Computed values

* Cs2YPu3O12 (space group C2/m): r²SCAN 300 K effective density of valence-band states NV 3.2e+20 cm^-3, separation of the two highest valence bands in the VBM spin channel 0.01 eV, energy distance to the opposite-spin VBM 0.80 eV
* Gd4Al4O11 (space group Pm, no. 6): r²SCAN 300 K effective density of valence-band states NV 1.7e+19 cm^-3, energy distance to the opposite-spin VBM 0.04 eV
* Mn2InCr3Se8 (space group R-3m, no. 166): r²SCAN 300 K effective density of valence-band states NV 4.3e+19 cm^-3, separation of the two highest valence bands in the VBM spin channel 0.00 eV, energy distance to the opposite-spin VBM 0.89 eV
* MnV5(PO4)6 (space group P1, no. 1): r2SCAN+U 300 K effective density of valence-band states NV 1.2e+21 cm^-3, separation of the two highest valence bands in the VBM spin channel 0.01 eV, energy distance to the opposite-spin VBM 0.20 eV
* Ti6O11 (space group P-1): r2SCAN+U 300 K effective density of valence-band states NV 1.6e+20 cm^-3, separation of the two highest valence bands in the VBM spin channel 0.04 eV, energy distance to the opposite-spin VBM 0.20 eV
* SrPb2PuO6 (space group C2/m, no. 12): r²SCAN 300 K effective density of valence-band states NV 1.9e+20 cm^-3, separation of the two highest valence bands in the VBM spin channel 0.59 eV, energy distance to the opposite-spin VBM 0.76 eV
* KCoIrCl6 (space group C2, no. 5): r2SCAN+U+rVV10 300 K effective density of valence-band states NV 2.8e+20 cm^-3, separation of the two highest valence bands in the VBM spin channel 0.01 eV, energy distance to the opposite-spin VBM 0.02 eV
* KTiI3 (space group P1): r2SCAN+U+rVV10 300 K effective density of valence-band states NV 3.5e+20 cm^-3, separation of the two highest valence bands in the VBM spin channel 0.00 eV, energy distance to the opposite-spin VBM 0.00 eV
* K2PtPu3O12 (space group P1, no. 1): r²SCAN 300 K effective density of valence-band states NV 3.3e+20 cm^-3, separation of the two highest valence bands in the VBM spin channel 0.07 eV, energy distance to the opposite-spin VBM 0.01 eV
* HfCrFeAl (space group F-43m, no. 216): r²SCAN 300 K effective density of valence-band states NV 2.3e+19 cm^-3, separation of the two highest valence bands in the VBM spin channel 0.00 eV, energy distance to the opposite-spin VBM 0.51 eV
* InTiF6 (space group P-1): r2SCAN+U 300 K effective density of valence-band states NV 1.3e+21 cm^-3
* C8H12CuN6O4 (space group P-1): r2SCAN+rVV10 300 K effective density of valence-band states NV 4.5e+20 cm^-3, separation of the two highest valence bands in the VBM spin channel 0.00 eV, energy distance to the opposite-spin VBM 0.68 eV
* ureyite (NaCrSi2O6): r2SCAN+U 300 K effective density of valence-band states NV 2.4e+20 cm^-3, separation of the two highest valence bands in the VBM spin channel 0.00 eV, energy distance to the opposite-spin VBM 1.06 eV
* KTi2Cl6 (space group C2/m): r2SCAN+U+rVV10 300 K effective density of valence-band states NV 7.9e+20 cm^-3, separation of the two highest valence bands in the VBM spin channel 0.42 eV, energy distance to the opposite-spin VBM 2.82 eV
* KNa2CrF6 (space group P2_1/c, no. 14): r2SCAN+U 300 K effective density of valence-band states NV 2.2e+21 cm^-3, separation of the two highest valence bands in the VBM spin channel 0.00 eV, energy distance to the opposite-spin VBM 2.30 eV
* Cs2MnVS4 (space group Fddd, no. 70): r2SCAN+rVV10 300 K effective density of valence-band states NV 3.3e+20 cm^-3, separation of the two highest valence bands in the VBM spin channel 0.00 eV, energy distance to the opposite-spin VBM 0.54 eV